bixbyite diindium trioxide (Ia-3), calcium-for-indium substitution (CaIn), 1 × 10²⁰ cm⁻³ defects in the -1 charge state on C2 indium sites, excluding phonon scattering by free carriers by PBEsol (partly with r2SCAN force constants) + T-matrix and Boltzmann transport (remark: the same calculation in r2SCAN missed its lab check on dopants that give free carriers; the defect's scattering is probably a little low) -> defect contribution to the mean phonon scattering rate at 0.5 THz 0.012 ns⁻¹, defect contribution to the mean phonon scattering rate at 1 THz 0.16 ns⁻¹, defect contribution to the mean phonon scattering rate at 1.5 THz 0.74 ns⁻¹, defect contribution to the mean phonon scattering rate at 2 THz 2.3 ns⁻¹, defect contribution to the mean phonon scattering rate at 3 THz 8.5 ns⁻¹, defect contribution to the mean phonon scattering rate at 4 THz 31 ns⁻¹
antipolar Pbca phase of ZrO2 with Fe substituted on 12.5% of the cation sites and 3.12% of the O sites vacant for charge compensation, zero stress, one Zr28Fe4O62 special quasirandom structure (SQS) by r2SCAN+rVV10 (remark: not checked against measurements) -> minimum pseudocubic lattice parameter 5.018 Å, intermediate pseudo-cubic cell parameter 5.070 Å, long-axis lattice parameter of the pseudocubic cell 5.224 Å
gaseous HfEt(NMe2)3⁻, doublet, anion of: tris(dimethylamido)(ethyl)hafnium by ωB97X-D3(BJ) (remark: the ion is at best metastable) -> Hirshfeld atomic charge of Hf 0.48 e, sum of Hirshfeld atomic charges over the CH2CH3 ligand -0.34 e, least positive Hirshfeld partial charge on a dimethylamido (NMe2) ligand -0.42 e, most positive Hirshfeld fragment charge of a dimethylamido (NMe2) ligand -0.31 e, unpaired spin population on hafnium from Hirshfeld analysis 0.67, Hirshfeld spin on the Et ligand 0.04
amorphous InGaZnO4 (cooled at 3 K/ps), O atom (neighbours Ga at 1.90 Å (which has 4 O), Ga at 1.98 Å (5 O), In at 2.20 Å (5 O), In at 2.23 Å (5 O); 2.24 Å from the defect) at an O vacancy (charge +2; the missing O was bonded to 3 In; nearest metals In at 1.9 Å, In at 2.3 Å, In at 2.3 Å, Ga at 3.0 Å and Ga at 3.5 Å) by r²SCAN (remark: such values missed their lab check; a learned potential made the glass) -> ¹⁷O quadrupole coupling C_Q (eQV_zz/h) -2.19 MHz, quadrupolar asymmetry 0.28
process SbH2F(g) + e⁻ → SbHF(g) + H⁺(g) + 2e⁻ by B2GP-PLYP-D3(BJ)//ωB97X-D3(BJ) (remark: not checked against measurements) -> thermochemical threshold at 0 K 16.23 eV
amorphous oxide of In and Ga in the atomic ratio 1:1, O atom (bonded to 4 In; 2.88 Å from the defect) at an O vacancy holding one H (charge +1; as H on metal; the missing O was bonded to 3 In and 1 Ga; nearest metals Ga at 1.8 Å, In at 2.3 Å, In at 2.4 Å, Ga at 3.2 Å and In at 3.3 Å) by LAK on r2SCAN geometries (remark: such values missed their lab check; a learned potential made the glass) -> ¹⁷O quadrupole coupling C_Q (eQV_zz/h) 2.74 MHz
cubic cobalt disilicide (Fm-3m), random substitution of silicon by boron, defect-to-lattice-site ratio 5.8:100, corresponding to 9% of the silicon positions by GGA-PBEsol (remark: many defects may have changed form on relaxing) -> closest B···B contact 3.04 Å, minimum interatomic distance r_min for B-Co pairs 1.98 Å, minimum interatomic distance r_min for B-Si pairs 2.14 Å, closest Co···Co contact 2.56 Å, minimum interatomic distance r_min for Co-Si pairs 2.18 Å, closest Si···Si contact 2.43 Å
the reaction PO* → O* + P* on Al-terminated γ-TiAl(110) by r2SCAN+rVV10//rev-vdW-DF2 (remark: not checked against measurements; the slab's lower magnetic state isn't used) -> Δ_rE for separately adsorbed species -2.14 eV